Simulation summary

α-Al2O3 (surface orientation (0001), no adsorbates), ordered monolayer of the phosphonic acid C12H24F3O3P (R-PO(OH)2 → RPO3H* + H*, R = 12,12,12-trifluorododecyl, H* on a surface anion), 3.83 molecules per nm², 3 per cell
functional: optB88-vdW on rev-vdW-DF2 geometries
remark: this kind of calculation missed its lab check; such changes were mostly too negative; includes a rearrangement of the surface
change in work function on coating (the step in the vacuum level, with no band bending): 0.54 eV

elementary step CH2CH* → C2H2* + H* on the Al-terminated (110) surface of γ-TiAl
functional: harmonic transition-state theory on r2SCAN+rVV10//rev-vdW-DF2
remark: the same calculation in rev-vdW-DF2 missed its lab check on barriers; the slab's lower magnetic state isn't used
log10 of the forward rate constant in s⁻¹ (200 °C): 10.1
log10 of the forward rate constant in s⁻¹ (300 °C): 10.6
log10 of the forward rate constant in s⁻¹ (400 °C): 11.0
log10 of the backward rate constant in s⁻¹ (300 °C, per site at unit coverages): 3.8